harmonic transition-state theory on optB88-vdW//rev-vdW-DF2 predicts that the reaction CH3CH2CH2CH3* → CH3CH2CH2CH2* + H* on Ir(111) (remark: the same calculation in rev-vdW-DF2 missed its lab check on barriers) has a log10 of the rate constant of the forward reaction in s⁻¹ at 200 °C of 5.8, a log10 of the rate constant of the forward reaction in s⁻¹ at 300 °C of 6.9, a log10 of the rate constant of the forward reaction in s⁻¹ at 400 °C of 7.7, a log10(k_rev/s⁻¹) at 300 °C, per site at unit coverages of 6.4 and a log10 of the fraction of gas-phase collisions with the surface that lead to reaction at 300 °C of -3.6.

harmonic transition-state theory on optB88-vdW//rev-vdW-DF2 gives the reaction Al(dmap)(CH3)2* → Al(dmap)(CH3)* + CH3* on Cu(111) (dmap: 1-dimethylamino-2-propoxide) (remark: the same calculation in rev-vdW-DF2 missed its lab check on barriers) a log10 of the rate constant of the forward reaction in s⁻¹ at 200 °C of 5.0, a log10 of the rate constant of the forward reaction in s⁻¹ at 300 °C of 6.2, a log10 of the rate constant of the forward reaction in s⁻¹ at 400 °C of 7.0, a log10(k_rev/s⁻¹) at 300 °C, per site at unit coverages of 8.2 and a log10 of the fraction of gas-phase collisions with the surface that lead to reaction at 300 °C of -2.1.

harmonic transition-state theory on r2SCAN+rVV10//rev-vdW-DF2 gives the reaction SiHI* → SiI* + H* on Si-terminated TaSi2(10-12) (remark: the same calculation in rev-vdW-DF2 missed its lab check on barriers) a log10 of the rate constant of the forward reaction in s⁻¹ at 200 °C of 13.0, a log10 of the rate constant of the forward reaction in s⁻¹ at 300 °C of 13.1, a log10 of the rate constant of the forward reaction in s⁻¹ at 400 °C of 13.1 and a log10(k_rev/s⁻¹) at 300 °C, per site at unit coverages of 10.0.

harmonic transition-state theory on optB88-vdW//rev-vdW-DF2 gives the reaction Ru(cod)(CO)3* + O* → Ru(CO)3* + cyclo[CH(O)CH2CH2CHCHCH2CH2CH]* on Ru(0001) (cod: 1,5-cyclooctadiene) (remark: the same calculation in rev-vdW-DF2 missed its lab check on barriers; a ligand is bound by another atom than usual; the barrier may be too low, as DFT didn't follow the whole path; a much lower path may exist; only an estimate, as no saddle converged) a log10(kf/s⁻¹) at 200 °C, per site at unit coverages of -25.1, a log10(kf/s⁻¹) at 300 °C, per site at unit coverages of -18.3 and a log10(kf/s⁻¹) at 400 °C, per site at unit coverages of -13.5.

harmonic transition-state theory on RPBE//rev-vdW-DF2 predicts that dissociation of adsorbed SiH3F into SiH3* and F* on Si-terminated NiSi2(111) has a log10 of the rate constant of the forward reaction in s⁻¹ at 200 °C of 0.3, a log10 of the rate constant of the forward reaction in s⁻¹ at 300 °C of 2.3, a log10 of the rate constant of the forward reaction in s⁻¹ at 400 °C of 3.8, a log10(k_rev/s⁻¹) at 300 °C, per site at unit coverages of -3.7 and a log10 of the fraction of gas-phase collisions with the surface that lead to reaction at 300 °C of -13.6.

harmonic transition-state theory on RPBE//rev-vdW-DF2 predicts that SiHOCH(CH3)2* dissociation into SiOCH(CH3)2* and H* on the Si-terminated C49-TiSi2(021) surface (a < c < b) (remark: the surface itself rearranges) has a log10 of the rate constant of the forward reaction in s⁻¹ at 200 °C of 13.0, a log10 of the rate constant of the forward reaction in s⁻¹ at 300 °C of 13.1 and a log10 of the rate constant of the forward reaction in s⁻¹ at 400 °C of 13.1.

harmonic transition-state theory on optB88-vdW//rev-vdW-DF2 gives the decomposition of adsorbed Al(Me-amd)(CH3) to adsorbed Al(Me-amd) and CH3 fragments on the Al/Co termination of CoAl(110) (Me-amd: N,N'-dimethylacetamidinate) (remark: the same calculation in rev-vdW-DF2 missed its lab check on barriers) a log10 of the rate constant of the forward reaction in s⁻¹ at 200 °C of 10.7, a log10 of the rate constant of the forward reaction in s⁻¹ at 300 °C of 11.2, a log10 of the rate constant of the forward reaction in s⁻¹ at 400 °C of 11.5 and a log10(k_rev/s⁻¹) at 300 °C, per site at unit coverages of 8.8.

harmonic transition-state theory on optB88-vdW//rev-vdW-DF2 predicts that the reaction Mo(OH)Cl4* → MoOCl4* + H* on Mo(111) (remark: the same calculation in rev-vdW-DF2 missed its lab check on barriers; only an estimate, as no saddle converged; a reactant or product has no intact minimum; further bonds break past the saddle) has a log10 of the rate constant of the forward reaction in s⁻¹ at 200 °C of 0.0, a log10 of the rate constant of the forward reaction in s⁻¹ at 300 °C of 2.2 and a log10 of the rate constant of the forward reaction in s⁻¹ at 400 °C of 3.8.

harmonic transition-state theory on optB88-vdW//rev-vdW-DF2 predicts that the reaction Ni(CH2CHCH2)(Cp)* → Ni(Cp)* + CH2CHCH2* on Ni/Si-terminated NiSi(111) precovered with 2.6 Si per nm² (1.16 nm² cell) (remark: the same calculation in rev-vdW-DF2 missed its lab check on clean surfaces' barriers; may be too fast, as any rise to the separated fragments isn't counted) has a log10 of the rate constant of the forward reaction in s⁻¹ at 200 °C of 10.1, a log10 of the rate constant of the forward reaction in s⁻¹ at 300 °C of 10.7, a log10 of the rate constant of the forward reaction in s⁻¹ at 400 °C of 11.1 and a log10 of the fraction of gas-phase collisions with the surface that lead to reaction at 300 °C of 0.0.

harmonic transition-state theory on rev-vdW-DF2 gives the reaction Ti(NH2)CpCl3* → TiCp(NH)Cl3* + H* on N/Ti-terminated TiN(100) (remark: this method missed its lab check on barriers) a log10 of the rate constant of the forward reaction in s⁻¹ at 200 °C of 0.5, a log10 of the rate constant of the forward reaction in s⁻¹ at 300 °C of 2.6, a log10 of the rate constant of the forward reaction in s⁻¹ at 400 °C of 4.1 and a log10(k_rev/s⁻¹) at 300 °C, per site at unit coverages of 7.4.

harmonic transition-state theory on rev-vdW-DF2 predicts that the dissociation of adsorbed W(CH3)2 into adsorbed W(CH2)(CH3) and H on W(110) (remark: this method missed its lab check on barriers) has a log10 of the rate constant of the forward reaction in s⁻¹ at 200 °C of 10.0, a log10 of the rate constant of the forward reaction in s⁻¹ at 300 °C of 10.6, a log10 of the rate constant of the forward reaction in s⁻¹ at 400 °C of 11.0 and a log10(k_rev/s⁻¹) at 300 °C, per site at unit coverages of 7.7.

harmonic transition-state theory on rev-vdW-DF2 predicts that the reaction AlH(N(CH3)3)* → Al(N(CH3)3)* + H* on Al-terminated Al3Ti(110) (remark: this method missed its lab check on barriers; the saddle has no imaginary mode on a rigid slab) has a log10 of the rate constant of the forward reaction in s⁻¹ at 200 °C of 7.4, a log10 of the rate constant of the forward reaction in s⁻¹ at 300 °C of 8.3, a log10 of the rate constant of the forward reaction in s⁻¹ at 400 °C of 9.0 and a log10(k_rev/s⁻¹) at 300 °C, per site at unit coverages of 9.5.

harmonic transition-state theory on r2SCAN+rVV10//rev-vdW-DF2 predicts that the dissociation of adsorbed CCHCHCCHO into adsorbed CCHCHCCO and H on Rh(211) (remark: the same calculation in rev-vdW-DF2 missed its lab check on barriers; the slab's lower magnetic state isn't used) has a log10 of the rate constant of the forward reaction in s⁻¹ at 200 °C of 6.3, a log10 of the rate constant of the forward reaction in s⁻¹ at 300 °C of 7.5, a log10 of the rate constant of the forward reaction in s⁻¹ at 400 °C of 8.4 and a log10(k_rev/s⁻¹) at 300 °C, per site at unit coverages of 5.1.

harmonic transition-state theory on rev-vdW-DF2 gives the reaction Mo(PF3)6* → Mo(PF3)5* + PF3* on Si-terminated tetragonal MoSi2(112) (remark: this method missed its lab check on barriers) a log10 of the rate constant of the forward reaction in s⁻¹ at 200 °C of -1.1, a log10 of the rate constant of the forward reaction in s⁻¹ at 300 °C of 1.4, a log10 of the rate constant of the forward reaction in s⁻¹ at 400 °C of 3.1, a log10(k_rev/s⁻¹) at 300 °C, per site at unit coverages of -0.2 and a log10 of the fraction of gas-phase collisions with the surface that lead to reaction at 300 °C of -12.9.

harmonic transition-state theory on optB88-vdW//rev-vdW-DF2 gives the reaction AlBr* + H* → Al* + HBr* on Al-terminated γ-TiAl(110) (remark: the same calculation in rev-vdW-DF2 missed its lab check on barriers; only an estimate, as no saddle converged) a log10(kf/s⁻¹) at 200 °C, per site at unit coverages of -13.1, a log10(kf/s⁻¹) at 300 °C, per site at unit coverages of -8.4, a log10(kf/s⁻¹) at 400 °C, per site at unit coverages of -5.1 and a log10(k_rev/s⁻¹) at 300 °C, per site at unit coverages of 12.3.

harmonic transition-state theory on rev-vdW-DF2 predicts that the decomposition SiI2CH3* → SiICH3* + I* over Si-terminated PtSi(011), indexed with b < a < c (remark: this method missed its lab check on barriers; no saddle, as the path falls straight to the products) has a log10 of the rate constant of the forward reaction in s⁻¹ at 200 °C of 10.6, a log10 of the rate constant of the forward reaction in s⁻¹ at 300 °C of 10.9, a log10 of the rate constant of the forward reaction in s⁻¹ at 400 °C of 11.1 and a log10(k_rev/s⁻¹) at 300 °C, per site at unit coverages of 7.6.

harmonic transition-state theory on rev-vdW-DF2 predicts that the reaction MoNI2* → MoI2* + N* on Mo/N-terminated β-Mo2N(001) (remark: this method missed its lab check on barriers; only an estimate, as no saddle converged) has a log10 of the rate constant of the forward reaction in s⁻¹ at 200 °C of -0.6, a log10 of the rate constant of the forward reaction in s⁻¹ at 300 °C of 1.6 and a log10 of the rate constant of the forward reaction in s⁻¹ at 400 °C of 3.1.

harmonic transition-state theory on rev-vdW-DF2 predicts that CH3CHC(CH)CHCHCH(ads) → CHCHCHCCH(ads) + CH3CH(ads) on CoSi2(111) with Si termination (remark: this method missed its lab check on barriers) has a log10 of the rate constant of the forward reaction in s⁻¹ at 200 °C of 3.5, a log10 of the rate constant of the forward reaction in s⁻¹ at 300 °C of 5.2, a log10 of the rate constant of the forward reaction in s⁻¹ at 400 °C of 6.4 and a log10(k_rev/s⁻¹) at 300 °C, per site at unit coverages of 4.8.

harmonic transition-state theory on r2SCAN+rVV10//rev-vdW-DF2 predicts that the reaction CH3NH* → CH3* + NH* on Si-terminated Mo3Si(110) (remark: the same calculation in rev-vdW-DF2 missed its lab check on barriers) has a log10 of the rate constant of the forward reaction in s⁻¹ at 200 °C of -7.7, a log10 of the rate constant of the forward reaction in s⁻¹ at 300 °C of -4.1, a log10 of the rate constant of the forward reaction in s⁻¹ at 400 °C of -1.6 and a log10(k_rev/s⁻¹) at 300 °C, per site at unit coverages of -7.4.

harmonic transition-state theory on r2SCAN+rVV10//rev-vdW-DF2 gives the reaction of adsorbed H2O with adsorbed Cl to form adsorbed HCl and adsorbed OH on the Si-terminated (110) facet of Mo5Si3 (remark: the same calculation in rev-vdW-DF2 missed its lab check on barriers) a log10(kf/s⁻¹) at 200 °C, per site at unit coverages of 4.3, a log10(kf/s⁻¹) at 300 °C, per site at unit coverages of 5.6, a log10(kf/s⁻¹) at 400 °C, per site at unit coverages of 6.5 and a log10(k_rev/s⁻¹) at 300 °C, per site at unit coverages of 12.1.

harmonic transition-state theory on r2SCAN+rVV10//rev-vdW-DF2 gives the dissociation of adsorbed AlH(CH3)2Cl into adsorbed Al(CH3)2Cl and H on the Al/Ir-terminated IrAl(110) surface (remark: the same calculation in rev-vdW-DF2 missed its lab check on barriers; a bond is so stretched that an adsorbate may be little more than its pieces) a log10 of the rate constant of the forward reaction in s⁻¹ at 200 °C of 12.2, a log10 of the rate constant of the forward reaction in s⁻¹ at 300 °C of 12.4 and a log10 of the rate constant of the forward reaction in s⁻¹ at 400 °C of 12.6.

harmonic transition-state theory on RPBE//rev-vdW-DF2 predicts that the reaction Si2H6* + Br* → SiH3SiH2* + HBr* on Si-terminated ZrSi2(021) (axes c < a < b) (remark: a pose with a barely broken bond is lower; probably too high; only an estimate, as no saddle converged) has a log10(kf/s⁻¹) at 200 °C, per site at unit coverages of 6.0, a log10(kf/s⁻¹) at 300 °C, per site at unit coverages of 7.4 and a log10(kf/s⁻¹) at 400 °C, per site at unit coverages of 8.4.

harmonic transition-state theory on rev-vdW-DF2 gives WF3* → WF2* + F* on the Si-terminated tetragonal WSi2(112) surface (remark: this method missed its lab check on barriers; further bonds break past the saddle) a log10 of the rate constant of the forward reaction in s⁻¹ at 200 °C of 12.5, a log10 of the rate constant of the forward reaction in s⁻¹ at 300 °C of 12.5, a log10 of the rate constant of the forward reaction in s⁻¹ at 400 °C of 12.6 and a log10(k_rev/s⁻¹) at 300 °C, per site at unit coverages of -0.2.

harmonic transition-state theory on r2SCAN+rVV10//rev-vdW-DF2 gives the reaction Co(Me-amd)2* + H* → Co(Me-amd)* + HMe-amd* on Co/Si-terminated CoSi(100) (HMe-amd: N,N'-dimethylacetamidine, Me-amd: N,N'-dimethylacetamidinate) (remark: the same calculation in rev-vdW-DF2 missed its lab check on barriers; the energy of spin polarization is rev-vdW-DF2's; the barrier may be too low, as DFT didn't follow the whole path; the barrier may be far too high, as the path may not begin at the reactant's lowest pose; the slab's lower magnetic state isn't used) a log10(kf/s⁻¹) at 200 °C, per site at unit coverages of -1.1, a log10(kf/s⁻¹) at 300 °C, per site at unit coverages of 1.4, a log10(kf/s⁻¹) at 400 °C, per site at unit coverages of 3.1 and a log10(k_rev/s⁻¹) at 300 °C, per site at unit coverages of 5.5.

harmonic transition-state theory on rev-vdW-DF2 gives the reaction NbF4* → NbF3* + F* on Si-terminated NbSi2(10-12) (remark: this method missed its lab check on barriers; the surface itself rearranges) a log10 of the rate constant of the forward reaction in s⁻¹ at 200 °C of 7.4, a log10 of the rate constant of the forward reaction in s⁻¹ at 300 °C of 8.2, a log10 of the rate constant of the forward reaction in s⁻¹ at 400 °C of 8.8 and a log10(k_rev/s⁻¹) at 300 °C, per site at unit coverages of 6.6.

harmonic transition-state theory on r2SCAN+rVV10//rev-vdW-DF2 predicts that the decomposition of the NiO adsorbate to Ni and O adatoms on nickel (111) (remark: the same calculation in rev-vdW-DF2 missed its lab check on barriers; the saddle has no imaginary mode on a rigid slab) has a log10 of the rate constant of the forward reaction in s⁻¹ at 200 °C of 11.1, a log10 of the rate constant of the forward reaction in s⁻¹ at 300 °C of 11.3, a log10 of the rate constant of the forward reaction in s⁻¹ at 400 °C of 11.5 and a log10(k_rev/s⁻¹) at 300 °C, per site at unit coverages of 11.3.